First-principles data

SrCa₃Rh₆Mg₂ in R3m, #160 by TPSS (remark: doubtful: the average over energy may be far from the value at the Fermi level itself, and can even change the other way) → electronic density of states near the Fermi level (within about 0.4 eV) 0.905 states/eV per atom